With HSE06 hybrid DFT, we obtain for C interstitial near the amorphous HfO₂/amorphous In₃GaZn₂O₈ interface (0.9 Å into the amorphous In3GaZn2O8 from interface 2, bonded to 3 O at charge +4, bonded to 1 In + 2 O at charge +2) (remark: one site in one model; a metastable level; the glass itself may hold the carrier; includes a wider rearrangement of the stack; not converged with the cell's size; this method missed its lab check) a transition level above valence band of amorphous In3GaZn2O8 (+3/+2) of 1.88 eV, a transition level below conduction band of amorphous In3GaZn2O8 (+3/+2) of 0.38 eV, a transition level above valence band of amorphous HfO2 (+3/+2) of 1.88 eV and a transition level below conduction band of amorphous HfO2 (+3/+2) of 3.68 eV. Calculations on the reaction Si-CH3 + HBr → Si-Br + CH4 of one molecule with one Si-CH3 bond in Si₂₂C₂₂O₃₃H₆₆ model of organosilicate glass (SiCOH) with a methyl-to-silicon ratio of 1 (mean of representative bonds, n = 3) with rev-vdW-DF2 on r2SCAN+rVV10 geometries (remark: the same calculation in r2SCAN+rVV10 missed its lab check on reaction energies; the glass is a bond-switching model) yield a reaction energy (from the free gas and the empty glass, with the by-product removed to the gas, negative if favourable) of -0.96 eV. With r2SCAN meta-GGA, we obtain for Zn interstitial in a-Ta₅₀C₂₅N₂₅ (initially placed in the largest voids and relaxed, averaged over sites) (remark: not checked against measurements; a learned potential made the glass) a solution energy (against bulk Zn) of 1.00 eV. With harmonic transition-state theory on RPBE//rev-vdW-DF2, we obtain for CH₃N(CH₃)CH₂CH(ads) → CH₃N(CH₃)CHCH(ads) + H(ads) on CoSi₂(110) with mixed Co/Si termination a log10 of the forward rate constant in s⁻¹ (200 °C) of 5.2, a log10 of the forward rate constant in s⁻¹ (300 °C) of 6.6, a log10 of the forward rate constant in s⁻¹ (400 °C) of 7.6 and a log10 of the backward rate constant in s⁻¹ (300 °C, per site at unit coverages) of 3.8. Calculations on C in an interstitial position (Cᵢ) in paraguanajuatite (bismuth(III) selenide) with r2SCAN+rVV10 with HSE06 band edges (remark: a lower state may be missing; spin-orbit coupling matters here, and is left out; a charge may not be stable; this method missed its lab check) yield a transition level above valence band (+4/+3) of 0.41 eV, a transition level below conduction band (+4/+3) of 0.39 eV, a transition level above valence band (+3/+2) of 0.42 eV, a transition level below conduction band (+3/+2) of 0.39 eV, a transition level above valence band (+2/+1) of 0.44 eV and a transition level below conduction band (+2/+1) of 0.37 eV. With HSE06 hybrid DFT, we obtain for Ti on Si's site near the interface of SiO2 on the polar faces of 4H-SiC (1.3 Å into the 4H-SiC from interface 2, the C face, (000-1), of 4H-SiC against SiO2, at a site bonded to 4 C) (remark: one site in one model; this method missed its lab check) an isotropic Ti-47 hyperfine coupling of the atom with the most spin (charge state -1) of 19.2 MHz. With HSE06//r2SCAN+rVV10, we obtain for initially bare α-quartz SiO2(0001), closed by siloxane bridges, after replacing 1.4 O per nm² by 2 Cl each (1.44 nm² cell) (remark: a rebuilt layer, which a real surface needn't reach) a shift of the vacuum level from the unmodified surface (against the potential deep in the slab) of 0.01 eV. With RPBE//r2SCAN+rVV10, we obtain for the reaction CrCl* + F* + SiCl4(g) → CrCl2* + SiFCl3(g) at a top Cr atom (originally bonded to 5 F) on fivefold site on the (011̄2) surface of CrF₃ (1.27 nm^2 surface supercell) (remark: not checked against measurements; a state may be metastable) a reaction energy of the ligand's uptake of -0.05 eV. Calculations on a Si atom (bonded to 4 N at 1.69 to 1.81 Å; 1.7 Å from the defect's centre; 3.0 Å into the amorphous Si3N4 from the interface at the N face (000-1) of GaN) at an N vacancy (charge +3; 4.0 Å into the amorphous Si3N4 from the interface at the N face (000-1) of GaN) in a stack of Si3N4 on the polar faces of GaN with PBEsol ΔSCF on HSE06 geometries (remark: atoms' shifts narrowly missed their lab check; one small model of the interface; the frozen core made Si's shifts 12% too large in test molecules) yield a core-level Si 2p binding-energy shift (relative to the same atom without the defect) of 1.94 eV, an initial-state part of the Si 2p shift (relative to the same atom without the defect) of 2.00 eV and a final-state (screening) part of the Si 2p shift (relative to the same atom without the defect) of -0.06 eV. With ωB97M-V/SMD//B3LYP-D4, we obtain for Si-N bond breaking by aqueous NH₄⁺/HF₂⁻ etchant in the Si nitride model cluster Si(OH)₂F-NHSiH₃ (associative mechanism, 3 additional explicit waters, preformed etchant complex at 1 mol/L) (remark: this method missed its lab check; ωB97M-V's Si-N barriers are far below those from measured etch rates) a Gibbs energy barrier at 25 °C (largest rise from the reactants or any minimum reached first) of 42.2 kJ/mol and a log10 of the Eyring rate per bond in s⁻¹ (25 °C, 1 mol/L of preassociated etchant) of 5.4. Calculations on Ru in an interstitial position (Ruᵢ) in wurtzite beryllia (lowest-energy structure on the migration pathway) with HSE06 hybrid DFT (remark: a rival form or path lies close; the supercell may bias an open shell's anisotropy; not checked against measurements) yield a lowest principal value of the elastic dipole (positive if it expands the crystal) (charge +1, Fermi level at the valence band top) of 20.3 eV, a middle principal value of the elastic dipole (positive if it expands the crystal) (charge +1, Fermi level at the valence band top) of 25.9 eV and a highest principal value of the elastic dipole (positive if it expands the crystal) (charge +1, Fermi level at the valence band top) of 48.5 eV. With RPBE//r2SCAN+rVV10, we obtain for the reaction Cl* + H* → HCl(g) (recombinative desorption) at two bonded surface atoms (Ga-Cl and N-H) on GaN (112̄0) surface, otherwise clean (periodic surface cell, 1.14 nm²) (remark: not checked against measurements; other bonds change too) a reaction energy (to the separated products) of 1.76 eV, a reaction energy (to the adsorbed products, before desorption) of 1.81 eV and a desorption energy of the gaseous product of -0.05 eV. With ωB97M-V/C-PCM//B3LYP-D4, we obtain for the aqueous etch step in which water, assisted by H₃PO₄, cleaves the Si-Si bond of the Si cluster model Si(SiH₃)₂F-SiH₃ (associative pathway, 3 additional explicit waters, etchant concentration 1 mol/L) (remark: this method missed its lab check) a Gibbs energy barrier at 25 °C (largest rise from the reactants or any minimum reached first) of 117.0 kJ/mol and a log10 of the Eyring rate per bond in s⁻¹ (25 °C, 1 mol/L of etchant) of -7.7. Calculations on a Pt-on-Al substitution (Pt_{Al}) in alpha-aluminum oxide in R3̄c, No. 167 (most favourable atomic arrangement for each defect charge) with DD-r2SCAN (remark: not checked against measurements) yield a lowest principal value of the elastic dipole (positive if it expands the crystal) (charge +1, Fermi level at the valence band top) of 8.5 eV, a middle principal value of the elastic dipole (positive if it expands the crystal) (charge +1, Fermi level at the valence band top) of 8.5 eV and a highest principal value of the elastic dipole (positive if it expands the crystal) (charge +1, Fermi level at the valence band top) of 15.7 eV. With r2SCAN meta-GGA, we obtain for a Ga atom (with a share of the trapped electrons; neighbours O at 1.86, 1.91 and 1.92 Å; nearest metal Ga at 2.49 Å; 1.53 Å from the defect) at an O vacancy (charge 0; the missing O was bonded to 3 Ga; nearest metals Ga at 1.5 Å, Ga at 1.5 Å, Ga at 2.4 Å, Ga at 2.9 Å and Ga at 3.3 Å) in amorphous gallium zinc oxide with an atomic Ga:Zn ratio of 5:1 (remark: a learned potential made the glass) a gain of s electrons in the atom's sphere (relative to the same atom without the defect) of 0.08. Calculations on the reactant complex of the gas-phase ligand exchange Mo(CH2CHCH2)4 + AlH3 → MoH(CH2CHCH2)3 + AlH2(CH2CHCH2) (singlet) with ωB97X-D3(BJ) yield a Al-C distance (bond that the reaction forms) of 2.48 Å and a Al-C Mayer bond order (bond that the reaction forms) of 0.40. With HSE06 on r2SCAN+rVV10 geometries, we obtain for ferroelectric Pca21-phase ZrO₂ with uncompensated V_O (1.56% of O sites) ((001) orientation, +2% equibiaxial strain, Zr₃₂O₆₃ simulation cell, homogeneous P reversal via polar/spacer layer role exchange) (remark: not checked against measurements; the path passes a structure below both polar states; may be too low, as this method's own top may lie elsewhere) a switching barrier of 17.1 meV per formula unit. Calculations on the reaction Cl* + H* → HCl(g) (recombinative desorption) at a threefold atom at the trench's edge and the dimer atom that it bears (In-Cl and As-H) on otherwise clean InAs(001) with the β2(2×4) reconstruction (periodic surface cell, 2.96 nm²) with RPBE//r2SCAN+rVV10 (remark: not checked against measurements) yield a reaction energy (to the separated products) of 0.76 eV, a reaction energy (to the adsorbed products, before desorption) of 0.77 eV and a desorption energy of the gaseous product of -0.01 eV. With ωB97M-V//r2SCAN+rVV10, we obtain for the reaction Sr* + 2 F* + CF3COOH(g) → Sr vacancy + SrF(CF3COO)(g) + HF(g) at a top Sr atom (originally bonded to 7 F) on SrF₂ (111) surface (1.29 nm^2 surface supercell) (remark: r2SCAN+rVV10 missed its lab check on which materials etch) an overall reaction energy per atom removed of 6.26 eV. Calculations on an O atom (neighbours Zn at 1.96 Å (which has 4 O), Zn at 2.03 Å (4 O), Zn at 2.03 Å (4 O), In at 2.16 Å (5 O)) in amorphous indium zinc oxide with an atomic In:Zn ratio of 1:5 (defect-free, quenched sample 6, rearranged to a lower-energy structure, broadened by 1 eV, energy axis aligned to the experimental ZnO peak) with r2SCAN with half a core hole (remark: such values missed their lab check; a learned potential made the glass) yield a peak energy of the O K-edge absorption (5th of 5 peaks) of 547.3 eV. Calculations on the C–N complex (C_{Si}–N_{C}) in 4H-silicon carbide (4H polytype, charge 0, spin 1/2, on the hexagonal site of C and the quasi-cubic site of Si, about Cs symmetry, nucleus: N with 3 Si at 1.77 Å, part of the defect, 2.76 Å from the atom with the most spin) with HSE06 hybrid DFT yield an isotropic ¹⁴N hyperfine coupling a of 8.90 MHz, an axial ¹⁴N hyperfine coupling b (A∥ = a + 2b) of 1.07 MHz, a quadrupole coupling eQVzz/h of ¹⁴N of -2.45 MHz, a field-gradient asymmetry η of 0.11, a net spin on the atom (in its Voronoi cell) of 0.022 electrons and a net s spin on the atom (in its PAW sphere) of 0.003 electrons. With r2SCAN meta-GGA, we obtain for the Hf–Si complex (Hf_{Y}–Si_{Y}) in cubic yttria (charge -2, C1 symmetry, atom: the defect's Si, with 2 O and 1 Y as neighbours) a single-atom (Einstein) wavenumber (stiffest axis, with all other atoms held) of 421 cm-1, a single-atom (Einstein) wavenumber (middle axis, with all other atoms held) of 370 cm-1 and a single-atom (Einstein) wavenumber (softest axis, with all other atoms held) of 222 cm-1. With DD-r2SCAN, we obtain for Ti on Zr's site next to Y on Zr's site in monoclinic ZrO2 in P21/c (in its lowest form at each charge) (remark: not checked against measurements) a lowest principal value of the elastic dipole (positive if it expands the crystal) (charge -1, Fermi level at the valence band top) of -3.4 eV, a middle principal value of the elastic dipole (positive if it expands the crystal) (charge -1, Fermi level at the valence band top) of 2.8 eV and a highest principal value of the elastic dipole (positive if it expands the crystal) (charge -1, Fermi level at the valence band top) of 8.2 eV. Calculations on O_i in a-In-Ga-Zn-O (In:Ga:Zn = 2:1:2) (site stable as a peroxide at charge 0, O coordinated by Ga (2.12 Å) and In (2.23 Å), its partner O by Ga (1.94 Å) and Zn (1.97 Å)) with HSE06 (relaxed in HSE06) (remark: a learned potential made the glass; not checked against measurements, and a related check on crystals missed; the RPA puts such levels lower in energy; one site in one model; the glass itself moved as HSE06 relaxed it) yield a transition level below conduction band (0/-2) of 0.99 eV. With HISS, we obtain for Mg on In's site next to a vacancy of In in bixbyite In2O3 in Ia-3 (on the In site with 6 O neighbours at a mean 2.18 Å and the In site with 6 O neighbours at a mean 2.19 Å, net spin 3 μB at charge +1 and 2 μB at charge 0) (remark: the same atoms are lower as another defect; such values missed their lab check) a relaxation energy (charge +1, from the geometry of charge 0) of 1.18 eV, a Huang Rhys factor (charge +1, from the geometry of charge 0) of 37, an effective phonon energy (charge +1, along the +1/0 configuration coordinate) of 28 meV, a relaxation energy (charge 0, from the geometry of charge +1) of 1.25 eV, a Huang Rhys factor (charge 0, from the geometry of charge +1) of 36 and an effective phonon energy (charge 0, along the +1/0 configuration coordinate) of 31 meV. With LC-ωPBE-D3(BJ)/SMD//B3LYP-D4, we obtain for Si–N bond rupture upon HF attack on the silicon nitride model compound Si(NHSiH₃)₂(NH₂)-NHSiH₃ in aqueous media (associative pathway, 3 additional explicit waters, etchant concentration 1 mol/L) (remark: this method missed its lab check; in ωB97M-V/SMD it lies below a neighboring minimum, so is no barrier from that side) a Gibbs energy of the second transition state relative to the separated reactants (2 H transfers, 25 °C) of 20.7 kJ/mol. With harmonic transition-state theory on optB88-vdW//rev-vdW-DF2, we obtain for the reaction Ti(CH3CH(CH3)O)2* + H* → Ti(CH3CH(CH3)O)* + CH3CH(CH3)OH* on Si/Ti-terminated Ti5Si3(0001) (remark: the same calculation in rev-vdW-DF2 missed its lab check on barriers; the program warned about an electronic state) a log10 of the forward rate constant in s⁻¹ (200 °C, per site at unit coverages) of -20.1, a log10 of the forward rate constant in s⁻¹ (300 °C, per site at unit coverages) of -14.1, a log10 of the forward rate constant in s⁻¹ (400 °C, per site at unit coverages) of -10.0 and a log10 of the backward rate constant in s⁻¹ (300 °C, per site at unit coverages) of 8.2. With G0W0@ωB97X-D3(BJ)//ωB97X-D3(BJ), we obtain for gaseous CF3CH2CHF2 (name: 1,1,1,3,3-pentafluoropropane) a binding energy of occupied level 1 (counted from the highest, with levels of like energy grouped) of 13.4 eV, a binding energy of occupied level 2 (counted from the highest, with levels of like energy grouped) of 14.4 eV, a binding energy of occupied level 3 (counted from the highest, with levels of like energy grouped) of 15.3 eV, a binding energy of occupied level 4 (counted from the highest, with levels of like energy grouped) of 15.6 eV, a binding energy of occupied level 5 (counted from the highest, with levels of like energy grouped) of 15.6 eV and a binding energy of occupied level 6 (counted from the highest, with levels of like energy grouped) of 16.1 eV. With HSE06 on r2SCAN geometries, we obtain for an In atom (bonded to 4 O; to 5 O without the defect; 2.76 Å from the defect) at interstitial H (charge +1; as a hydroxyl; nearest metals In at 2.6 Å, In at 2.6 Å, Zn at 2.7 Å, In at 2.8 Å and In at 3.3 Å) in In-Ga-Zn oxide (amorphous, 10:1:1 metal atomic ratio) (remark: such values missed their lab check, which had only other elements; a learned potential made the glass) a quadrupole coupling C_Q of ¹¹⁵In of -284 MHz. With r2SCAN+rVV10, we obtain for a free-standing (101) slab of polar orthorhombic (Pca21) HfO₂ with 8 cation layers (polar axis [001], HF-covered surfaces (3 HF/36 Å² each)) (remark: not checked against measurements; it may have no barrier to the lower form; sensitive to the arrangement of H; only metastable; the k-mesh can miss a band edge) an ionisation energy (polarization's positive face) of 5.23 eV and an electron affinity (polarization's positive face) of 1.61 eV. With r2SCAN meta-GGA, we obtain for Mo₃Si (trimolybdenum silicide) in Pm3̄n, No. 223 (Cr₃Si prototype, [111] tensile loading, all other stresses zero) a stiffness of the softest long-wavelength acoustic wave (at 17.5% tensile strain) of 33.7 GPa. With ωB97X-D3(BJ), we obtain for the gas-phase ligand-exchange reaction W(CH₃)₆ + AlCl₃ → W(CH₃)₅Cl + Al(CH₃)Cl₂ a W-Cl distance (new bond in the first product) of 2.32 Å, a W-Cl Mayer bond order (new bond in the first product) of 1.06, a Hirshfeld charge on the W in the first product of 0.63 e, a Al-C distance (new bond in the second product) of 1.93 Å, a Al-C Mayer bond order (new bond in the second product) of 1.13 and a Hirshfeld charge on the Al in the second product of 0.56 e.